First-principles data

At the HSE06 hybrid DFT level, Cd1 Mg1 S1 Se2 Zn1 [No. 9] shows a formation enthalpy of -1.05 eV per atom.

At the PET-OMat-S (machine-learned potential) level, Cu1 Pb1 Ti2 [No. 123] shows a formation enthalpy of -0.01 eV per atom.

According to PET-OMat-S (machine-learned potential), Cu2 Si1 [No. 129] has a formation enthalpy of 0.03 eV per atom.

At the DFT-LDA level, Ba1 H1 K1 O1 [No. 129] (remark: doubtful: it includes the strain energy of another functional's geometry) shows a formation enthalpy of -1.32 eV per atom.